Relaxed structures from a DFT study of interstitial H at the P core of the 30° Shockley partial in InP (F-43m)

They can include metastable forms and reference structures, such as a clean host or a free molecule. Learned potentials proposed many of the starting structures, and made any amorphous part.

The defect in the dipole's cell (HIn288P288, charge +1), relaxed in r2SCAN:
577
Lattice="22.3452 -20.4671 0.9988 21.172 20.4671 -0.9253 0 0 16.707" pbc="T T T"
P 13.022 9.839 -0.401
In 27.552 7.215 -0.256
P 27.514 9.773 -0.258
In 29.909 10.638 -0.343
In 15.46 10.656 -0.271
P 17.903 6.39 -0.223
P 25.145 6.372 -0.195
In 20.325 7.228 -0.19
P 20.286 9.782 -0.205
In 22.701 10.624 -0.203
P 15.472 13.209 -0.247
P 22.694 13.179 -0.163
In 25.099 14.02 -0.2
In 17.897 14.051 -0.171
In 17.993 3.839 -0.149
In 25.223 3.817 -0.134
P 17.964 16.606 -0.078
P 25.112 16.574 -0.115
In 20.385 17.47 -0.057
In 15.874 0.44 0.041
In 22.943 0.412 0.025
P 13.534 -0.49 0.138
In 27.997 -2.978 0.235
In 13.551 -3.053 0.294
P 30.529 -7.226 0.393
P 32.974 -3.739 0.369
In 11.173 -6.569 0.483
In 32.948 -6.315 0.485
P 11.221 -4.047 0.491
P 8.736 -7.285 0.617
In 6.329 -3.052 0.749
In 35.415 -2.923 0.849
P 6.372 -0.492 0.902
In 4.051 0.46 0.992
P 42.96 -0.44 1.098
In 40.564 0.425 1.166
P 4.413 3.001 1.236
P 35.618 -0.393 1.279
In 6.847 3.869 1.372
P 6.934 6.411 1.411
In 35.924 3.886 1.518
P 9.975 -0.626 1.63
P 35.968 6.438 1.558
P 33.52 3.127 1.689
In 9.363 7.234 1.666
In 31.147 7.284 1.701
P 31.13 9.832 1.729
In 11.799 10.692 1.678
P 14.268 6.398 1.776
P 28.763 6.384 1.827
P 16.663 9.798 1.829
In 26.314 10.621 1.839
P 12.014 2.919 1.864
In 14.427 3.848 1.911
In 28.828 3.824 1.888
P 21.53 6.376 1.906
In 16.697 7.245 1.859
In 23.943 7.221 1.894
P 23.905 9.778 1.883
In 19.086 10.64 1.884
P 19.094 13.196 1.921
P 26.305 13.178 1.874
In 21.508 14.045 1.936
P 31.261 -0.454 1.978
P 19.194 2.975 1.962
P 26.429 2.968 1.958
In 21.609 3.822 1.972
P 21.562 16.602 2.028
In 23.971 17.465 2.001
P 24.176 -0.443 2.111
In 19.355 0.425 2.138
In 26.577 0.414 2.072
In 21.928 -16.618 2.249
P 16.951 -0.429 2.191
In 12.27 0.359 2.151
P 19.526 -17.483 2.298
P 22.004 -14.061 2.333
In 24.416 -13.207 2.339
In 21.994 -6.393 2.339
P 21.929 -3.838 2.265
In 17.105 -2.986 2.302
In 24.342 -2.993 2.271
In 33.506 0.66 2.332
In 17.198 -13.193 2.397
P 24.443 -10.651 2.37
P 17.201 -10.638 2.426
In 19.608 -9.794 2.375
In 26.861 -9.804 2.416
P 19.583 -7.238 2.359
P 26.856 -7.248 2.384
In 14.752 -6.409 2.449
P 14.709 -3.849 2.413
P 29.232 -3.838 2.357
In 31.651 -2.949 2.393
In 29.276 -6.392 2.461
In 9.961 -3.105 2.477
P 31.73 -10.669 2.567
In 12.374 -9.821 2.565
P 12.355 -7.267 2.607
P 34.164 -7.207 2.603
In 7.536 -6.451 2.719
In 36.6 -6.39 2.831
P 7.564 -3.898 2.781
In 7.822 0.414 2.804
P 36.657 -3.834 2.92
In 39.103 -3.005 3.018
P 2.968 -0.441 3.099
P 39.368 -0.457 3.236
In 0.579 0.435 3.16
In 36.977 0.376 3.349
P 8.157 2.919 3.379
P 37.096 2.96 3.571
P 10.599 6.326 3.75
In 34.772 7.268 3.663
In 10.592 3.755 3.808
In 32.378 3.985 3.804
P 32.344 6.514 3.793
In 13.022 7.229 3.848
P 13.011 9.796 3.778
In 29.927 10.65 3.831
In 27.559 7.233 3.917
P 27.526 9.789 3.918
In 15.439 10.647 3.907
P 15.456 13.206 3.931
P 15.58 2.967 4.026
P 30.035 2.966 3.963
In 18 3.825 4.05
In 25.223 3.821 4.039
P 17.901 6.379 3.96
P 25.154 6.377 3.98
In 20.322 7.228 3.991
P 20.292 9.784 3.973
In 22.707 10.633 3.975
P 22.716 13.193 4.013
In 17.882 14.046 4.011
In 25.125 14.047 3.977
In 30.122 0.387 4.106
P 22.82 2.969 4.068
P 17.941 16.601 4.112
P 25.189 16.611 4.057
In 20.36 17.464 4.125
P 27.731 -0.452 4.198
P 20.584 -0.439 4.212
In 15.678 0.415 4.248
In 22.979 0.418 4.191
P 23.128 -17.474 4.332
In 25.544 -16.614 4.332
In 20.722 -2.991 4.348
In 18.312 -16.628 4.395
P 25.631 -14.057 4.427
In 20.792 -13.208 4.427
P 23.207 -7.243 4.435
P 18.318 -3.841 4.384
P 25.563 -3.847 4.379
In 27.983 -2.993 4.42
P 13.234 -0.441 4.386
P 18.387 -14.065 4.472
In 28.049 -13.199 4.502
P 20.811 -10.649 4.462
P 28.092 -10.642 4.515
In 16 -9.801 4.526
In 23.223 -9.799 4.455
P 15.975 -7.248 4.521
In 18.377 -6.396 4.45
In 25.625 -6.401 4.462
P 32.989 -3.725 4.543
In 13.479 -2.998 4.484
P 13.601 -10.655 4.62
In 30.516 -9.783 4.637
P 30.533 -7.216 4.57
In 11.114 -6.364 4.67
In 32.952 -6.304 4.662
P 11.058 -3.767 4.687
P 8.735 -7.263 4.798
In 6.431 -3.007 4.904
In 35.455 -2.966 5.021
P 6.737 -0.444 4.994
In 4.289 0.424 5.13
In 33.593 0.654 5.13
P 42.877 -0.443 5.287
In 40.487 0.43 5.37
P 4.448 2.98 5.399
P 35.839 -0.47 5.482
In 6.88 3.821 5.461
P 6.936 6.381 5.579
In 35.947 3.896 5.675
P 35.976 6.445 5.739
In 9.36 7.221 5.803
In 11.796 10.684 5.845
P 33.562 3.104 5.861
In 31.141 7.292 5.901
P 31.13 9.836 5.912
P 11.851 2.887 5.955
In 28.817 3.829 6.03
P 14.239 6.365 5.956
P 28.758 6.388 6
In 16.67 7.223 6.033
P 16.652 9.781 6.001
In 26.313 10.616 6.015
P 19.21 2.973 6.149
P 26.42 2.968 6.132
In 14.285 3.804 6.057
P 21.533 6.376 6.083
In 23.945 7.22 6.068
P 23.905 9.775 6.06
In 19.076 10.629 6.058
P 19.094 13.187 6.092
P 26.298 13.172 6.056
In 21.509 14.043 6.105
P 31.469 -0.38 6.181
In 21.62 3.822 6.153
P 21.571 16.601 6.19
In 23.979 17.474 6.153
P 16.975 -0.44 6.295
P 24.149 -0.447 6.304
In 19.372 0.422 6.276
In 26.54 0.414 6.273
In 21.917 -16.615 6.424
P 19.509 -17.479 6.473
P 22 -14.057 6.509
In 24.411 -13.198 6.513
P 24.445 -10.642 6.545
P 19.58 -7.236 6.544
In 21.992 -6.394 6.521
P 14.712 -3.859 6.543
P 21.925 -3.84 6.451
P 29.259 -3.813 6.531
In 17.105 -2.994 6.461
In 24.338 -2.996 6.453
In 17.204 -13.188 6.573
P 17.201 -10.634 6.612
In 19.608 -9.792 6.555
In 26.865 -9.793 6.595
P 26.865 -7.235 6.561
In 14.758 -6.417 6.608
In 29.288 -6.372 6.638
In 31.681 -2.903 6.57
In 12.1 0.395 6.576
P 31.73 -10.678 6.74
In 12.375 -9.828 6.702
P 12.36 -7.277 6.698
P 34.16 -7.213 6.778
In 7.526 -6.458 6.904
In 9.925 -3.11 6.916
In 36.595 -6.397 7.02
P 7.527 -3.909 6.994
P 36.643 -3.842 7.127
In 39.081 -2.992 7.206
P 3.001 -0.43 7.18
In 7.679 0.442 7.225
In 0.603 0.435 7.272
P 39.305 -0.441 7.457
In 36.914 0.455 7.604
P 8.094 2.962 7.57
P 9.929 -0.634 7.742
P 37.092 3.009 7.759
In 34.761 7.28 7.84
P 10.579 6.325 7.913
In 10.559 3.748 7.964
In 32.365 3.902 7.953
P 32.353 6.456 7.961
In 13 7.227 8.017
P 13.007 9.795 7.951
In 29.91 10.634 8.01
P 29.999 3 8.129
P 17.9 6.389 8.131
In 27.553 7.214 8.098
P 20.286 9.782 8.149
P 27.514 9.771 8.096
In 15.438 10.636 8.082
P 15.465 13.195 8.106
In 30.178 0.454 8.211
P 15.559 2.976 8.161
In 17.976 3.839 8.208
In 25.227 3.816 8.221
P 25.146 6.371 8.159
In 20.322 7.228 8.165
In 22.701 10.626 8.151
P 22.697 13.183 8.19
In 17.89 14.044 8.182
In 25.103 14.029 8.153
P 25.126 16.585 8.234
P 27.784 -0.435 8.344
P 22.822 2.964 8.251
P 17.959 16.6 8.275
In 20.381 17.467 8.293
P 20.538 -0.436 8.4
In 15.862 0.44 8.396
In 22.944 0.411 8.38
P 23.135 -17.476 8.494
In 25.554 -16.614 8.485
In 20.704 -2.988 8.527
P 13.523 -0.48 8.503
In 18.319 -16.617 8.576
P 25.63 -14.058 8.592
In 20.795 -13.203 8.604
P 20.817 -10.645 8.638
In 23.228 -9.795 8.632
P 23.215 -7.24 8.611
In 18.363 -6.393 8.631
In 25.632 -6.392 8.637
P 18.296 -3.835 8.565
P 25.577 -3.838 8.553
In 27.997 -2.978 8.589
P 18.391 -14.057 8.65
In 28.053 -13.217 8.661
P 28.091 -10.654 8.688
In 15.984 -9.796 8.706
P 15.954 -7.237 8.704
P 30.528 -7.223 8.746
P 32.974 -3.738 8.722
In 13.548 -3.039 8.652
P 13.574 -10.629 8.8
In 30.513 -9.792 8.806
In 11.177 -6.574 8.838
In 32.948 -6.315 8.838
P 11.226 -4.055 8.847
P 8.739 -7.29 8.969
In 6.341 -3.015 9.085
In 35.414 -2.924 9.203
P 6.385 -0.447 9.214
In 4.051 0.466 9.337
P 42.953 -0.443 9.444
In 40.559 0.424 9.516
P 35.618 -0.394 9.634
P 4.398 3.002 9.587
In 6.846 3.836 9.633
P 6.918 6.39 9.768
In 35.923 3.886 9.872
P 35.968 6.438 9.911
P 9.974 -0.644 9.984
P 33.52 3.126 10.043
In 9.35 7.221 9.96
In 11.796 10.681 10.018
P 11.887 2.922 10.101
P 14.249 6.386 10.122
In 31.148 7.284 10.056
P 31.131 9.831 10.084
In 14.301 3.833 10.207
In 28.83 3.824 10.243
P 28.764 6.384 10.181
In 16.677 7.232 10.208
In 23.941 7.22 10.247
P 16.655 9.788 10.18
P 23.904 9.776 10.236
In 19.077 10.633 10.235
In 26.313 10.62 10.191
P 26.303 13.176 10.226
P 31.262 -0.453 10.332
P 19.191 2.973 10.311
P 26.431 2.967 10.313
In 21.606 3.821 10.325
P 21.528 6.375 10.259
P 19.088 13.19 10.273
In 21.503 14.04 10.287
In 23.964 17.457 10.344
In 26.578 0.414 10.426
P 21.556 16.598 10.379
P 16.946 -0.429 10.545
P 24.177 -0.444 10.465
In 12.239 0.406 10.502
In 19.35 0.423 10.492
P 19.515 -17.483 10.644
In 21.914 -16.616 10.586
P 21.93 -3.839 10.619
In 24.343 -2.994 10.625
P 22.001 -14.06 10.683
In 17.198 -13.194 10.75
In 24.413 -13.204 10.684
P 24.442 -10.648 10.721
In 19.608 -9.795 10.729
P 19.584 -7.239 10.713
P 26.855 -7.245 10.737
In 21.995 -6.394 10.693
P 29.232 -3.837 10.711
In 17.103 -2.984 10.657
In 31.651 -2.948 10.747
In 33.507 0.66 10.686
P 17.201 -10.639 10.78
In 26.86 -9.801 10.765
In 14.75 -6.405 10.804
In 29.276 -6.392 10.815
P 14.706 -3.844 10.769
In 9.959 -3.113 10.829
P 31.727 -10.677 10.917
In 12.374 -9.822 10.921
P 12.356 -7.269 10.964
P 34.163 -7.215 10.955
In 7.532 -6.452 11.064
P 7.558 -3.9 11.117
In 7.821 0.417 11.138
In 36.598 -6.394 11.182
P 36.656 -3.838 11.273
In 39.102 -3.007 11.37
P 2.953 -0.449 11.433
In 0.567 0.432 11.504
P 39.369 -0.459 11.589
In 36.978 0.375 11.703
P 8.127 2.924 11.71
P 37.096 2.959 11.924
In 34.773 7.267 12.018
In 10.57 3.761 12.1
P 10.594 6.328 12.072
P 32.345 6.514 12.148
P 13.009 9.794 12.128
In 32.38 3.985 12.159
In 13.018 7.227 12.19
In 29.926 10.653 12.184
P 15.544 2.964 12.318
P 30.037 2.966 12.318
P 17.893 6.375 12.307
P 25.154 6.377 12.332
In 20.316 7.222 12.342
In 27.559 7.233 12.27
P 20.287 9.778 12.324
P 27.525 9.79 12.271
In 15.437 10.645 12.258
In 22.702 10.627 12.328
P 15.454 13.204 12.283
In 25.117 14.036 12.329
P 22.819 2.968 12.42
In 17.974 3.82 12.384
In 25.223 3.821 12.392
P 22.708 13.186 12.365
In 17.881 14.044 12.364
P 25.171 16.598 12.407
In 22.979 0.417 12.544
In 30.123 0.387 12.46
P 17.94 16.6 12.466
In 20.359 17.463 12.478
P 27.732 -0.452 12.552
P 20.584 -0.44 12.564
In 15.664 0.418 12.597
P 23.094 -17.477 12.672
In 18.313 -16.628 12.748
In 25.495 -16.605 12.653
P 18.319 -3.842 12.737
P 25.564 -3.847 12.733
In 20.722 -2.992 12.702
P 13.213 -0.426 12.732
P 18.387 -14.066 12.825
P 25.621 -14.052 12.777
In 20.793 -13.21 12.779
In 28.041 -13.195 12.838
P 20.811 -10.65 12.815
In 23.224 -9.8 12.808
P 23.207 -7.243 12.79
In 18.378 -6.397 12.804
In 25.626 -6.401 12.815
In 13.47 -2.986 12.835
In 27.983 -2.993 12.774
P 28.088 -10.639 12.867
In 16.001 -9.801 12.879
P 15.975 -7.248 12.873
P 30.533 -7.22 12.923
P 32.989 -3.726 12.896
P 13.601 -10.655 12.976
In 30.515 -9.789 12.984
In 11.112 -6.364 13.025
In 32.952 -6.306 13.012
P 11.053 -3.766 13.043
P 8.731 -7.258 13.148
In 6.412 -3.04 13.238
P 6.692 -0.482 13.3
In 35.455 -2.967 13.373
In 4.256 0.411 13.466
In 33.594 0.654 13.484
P 42.879 -0.445 13.642
In 40.488 0.428 13.724
P 4.355 2.971 13.722
In 6.746 3.833 13.68
P 35.841 -0.471 13.836
P 6.922 6.376 13.923
In 35.951 3.895 14.03
P 35.977 6.444 14.094
In 9.352 7.212 14.105
P 33.565 3.104 14.216
In 11.794 10.686 14.188
P 11.864 2.895 14.294
P 14.241 6.367 14.306
In 31.14 7.295 14.254
P 31.128 9.839 14.265
In 14.335 3.803 14.379
In 28.816 3.829 14.384
P 21.531 6.375 14.434
P 28.758 6.389 14.353
In 16.676 7.225 14.383
In 23.944 7.219 14.42
P 16.654 9.783 14.352
P 23.904 9.774 14.412
In 19.079 10.629 14.409
In 26.313 10.617 14.368
P 19.093 13.186 14.445
P 26.298 13.172 14.409
P 31.471 -0.381 14.535
P 19.199 2.973 14.485
P 26.42 2.968 14.485
In 21.613 3.821 14.5
In 21.508 14.042 14.459
P 21.568 16.6 14.545
In 23.976 17.469 14.508
P 16.972 -0.438 14.64
In 19.37 0.423 14.625
In 26.539 0.415 14.626
P 24.149 -0.447 14.657
P 19.507 -17.481 14.828
In 21.913 -16.616 14.78
P 21.925 -3.84 14.805
In 17.104 -2.993 14.812
In 24.338 -2.996 14.807
P 21.997 -14.058 14.864
In 17.205 -13.19 14.927
In 24.407 -13.198 14.864
P 24.444 -10.642 14.899
In 19.609 -9.794 14.909
In 26.863 -9.793 14.948
P 19.581 -7.238 14.897
P 26.865 -7.235 14.915
In 21.992 -6.395 14.875
P 14.71 -3.859 14.887
P 29.259 -3.815 14.884
In 31.681 -2.904 14.923
In 12.107 0.395 14.933
P 17.202 -10.635 14.965
In 14.758 -6.417 14.958
In 29.288 -6.375 14.991
P 31.727 -10.686 15.095
In 12.374 -9.827 15.056
P 12.358 -7.275 15.052
P 34.159 -7.213 15.13
In 7.526 -6.453 15.256
P 7.52 -3.901 15.345
In 9.92 -3.099 15.268
In 36.595 -6.396 15.371
P 36.644 -3.841 15.481
P 3.001 -0.433 15.54
In 39.082 -2.991 15.56
In 7.598 0.288 15.552
In 0.603 0.433 15.628
H 9.114 3.078 15.674
P 39.309 -0.441 15.814
P 7.718 2.845 15.846
In 36.916 0.454 15.958
P 9.919 -0.607 16.094
P 37.097 3.009 16.115
In 34.76 7.28 16.193
In 32.365 3.902 16.306
P 10.603 6.422 16.278
P 32.353 6.457 16.314
In 11.182 3.99 16.438
In 13.063 7.292 16.375
P 15.573 2.978 16.512
P 29.999 3 16.482
In 30.177 0.453 16.564
P 22.816 2.965 16.6
P 27.784 -0.435 16.698
In 25.543 -16.611 16.848
P 20.536 -0.434 16.75
P 23.13 -17.478 16.854
In 18.325 -16.618 16.935
P 25.627 -14.057 16.947
P 18.295 -3.834 16.916
P 25.577 -3.838 16.907
In 20.704 -2.987 16.879
P 18.392 -14.058 17.006
In 20.796 -13.205 16.961
In 28.048 -13.217 17.008
P 28.09 -10.656 17.042
P 20.817 -10.647 16.993
In 23.228 -9.797 16.988
P 23.215 -7.241 16.966
In 18.363 -6.393 16.983
In 25.632 -6.393 16.991
In 15.984 -9.796 17.058
P 15.955 -7.238 17.054
P 13.574 -10.629 17.153
In 30.512 -9.795 17.161
